trigonal HfTi₅N₆ (hafnium titanium nitride) [No. 162] (lattice parameters set to HfMo₅N₆ values) was studied in r2SCAN+SOC, where its computed bandgap energy equals 0.0 eV.
Within HSE06@PBE, Cs2Zn3N2S [P6/mmm] is found to have a computed bandgap energy of 1.4 eV.
Within LDA, orthorhombic InGaAsSb [No. 25] ((010)-plane biaxial strain: -1.5%) is found to have a computed bandgap energy of 0.0 eV.
Within LDA, TaVSe5 [I4mm] (at 4.5 GPa) is found to have a computed bandgap energy of 0.0 eV.
Within vdW-DF-C09, orthorhombic intermetallic Ti₂TaMo₃ [No. 65] ((001)-plane biaxial strain: -2%) is found to have a computed bandgap energy of 0.0 eV.
fct PtFe ((110)-plane biaxial strain: -4.5%) was studied in GGA-PBEsol (remark: not the ground state), where its computed bandgap energy equals 0.0 eV.
A nanosheet of Hf₃Se₅Te (uniaxially strained by +1.6% along a shortest lattice vector, transverse dimensions unchanged) was studied in HSE06@PBE, where its computed bandgap energy equals 1.3 eV.
hexagonal Ba₂Cu₂PSb [No. 187] ((0001)-plane biaxial strain: +3%) was studied in GGA-PBEsol, where its computed bandgap energy equals 0.0 eV.
K2TaSbO6 [P4/mmm] was studied in HSE06@PBE, where its computed bandgap energy equals 1.9 eV.
orthorhombic VWN₂ (vanadium tungsten nitride) [No. 25] ((001)-plane biaxial strain: +1.6%) was studied in GGA-PBEsol, where its computed bandgap energy equals 0.0 eV.
Within HSE06@PBE, orthorhombic zinc silicon nitride [No. 33] (at p = 5 GPa) is found to have a computed bandgap energy of 5.1 eV.
A nanosheet of germanium selenide (GeSe) was studied in HSE06+D3(BJ), where its computed bandgap energy equals 3.0 eV.